{"formula": "Ni5CuZn3", "sg": "P-62m", "xc": "r2SCAN meta-GGA", "Im ε_inter at ħω = 3 eV": 9.5, "Im ε_inter at ħω = 5 eV": 8.3}
{"formula": "Y3Ni6Zn5", "sg": "Immm", "xc": "r2SCAN meta-GGA", "Im ε_inter at ħω = 3 eV": 12, "Im ε_inter at ħω = 5 eV": 5.3}
{"formula": "Sc₃RhIn₂AlGe₂", "sg": "Amm2, no. 38", "xc": "r2SCAN meta-GGA", "Im ε_inter at ħω = 0.5 eV": 16, "Im ε_inter at ħω = 0.75 eV": 12, "Im ε_inter at ħω = 1 eV": 18, "Im ε_inter at ħω = 1.25 eV": 21, "Im ε_inter at ħω = 1.5 eV": 21, "Im ε_inter at ħω = 2 eV": 19}
{"formula": "intermetallic HfCr₂Al₄", "sg": "I4/mmm, no. 139", "xc": "r2SCAN meta-GGA", "Im ε_inter at ħω = 3 eV": 18, "Im ε_inter at ħω = 5 eV": 11}
{"formula": "intermetallic Zr₂ZnAl₃", "sg": "P6₃/mmc, no. 194", "xc": "r2SCAN meta-GGA", "Im ε_inter at ħω = 0.5 eV": 49, "Im ε_inter at ħω = 0.75 eV": 41, "Im ε_inter at ħω = 1 eV": 30, "Im ε_inter at ħω = 1.25 eV": 29, "Im ε_inter at ħω = 1.5 eV": 28, "Im ε_inter at ħω = 2 eV": 23}
{"formula": "intermetallic TiWMn₂", "sg": "P4/mmm, no. 123", "xc": "r2SCAN meta-GGA", "Im ε_inter at ħω = 3 eV": 29, "Im ε_inter at ħω = 5 eV": 16}
{"formula": "intermetallic MgRh₄Zn₂Sn", "sg": "P4/mmm, no. 123", "xc": "r2SCAN meta-GGA", "Im ε_inter at ħω = 3 eV": 11, "Im ε_inter at ħω = 5 eV": 4.9}
{"formula": "La2PdCuSi2", "sg": "P-6m2", "xc": "r2SCAN meta-GGA", "Im ε_inter at ħω = 3 eV": 11, "Im ε_inter at ħω = 5 eV": 8.1}
{"formula": "intermetallic Sc₆RuBi₂", "sg": "P-62m, no. 189", "xc": "r2SCAN meta-GGA", "Im ε_inter at ħω = 0.5 eV": 47, "Im ε_inter at ħω = 0.75 eV": 40, "Im ε_inter at ħω = 1 eV": 32, "Im ε_inter at ħω = 1.25 eV": 25, "Im ε_inter at ħω = 1.5 eV": 18, "Im ε_inter at ħω = 2 eV": 10}
{"formula": "intermetallic Ca₂CuAg₃", "sg": "Fmmm, no. 69", "xc": "r2SCAN meta-GGA", "Im ε_inter at ħω = 3 eV": 5.0, "Im ε_inter at ħω = 5 eV": 3.2}
{"formula": "intermetallic Pd₂AuAl₂", "sg": "P4/mbm, no. 127", "xc": "r2SCAN meta-GGA", "Im ε_inter at ħω = 3 eV": 15, "Im ε_inter at ħω = 5 eV": 5.2}
{"formula": "titanium nickel antimonide (TiNi₅Sb)", "sg": "P4/mmm, no. 123", "xc": "r2SCAN meta-GGA", "Im ε_inter at ħω = 3 eV": 16, "Im ε_inter at ħω = 5 eV": 7.9}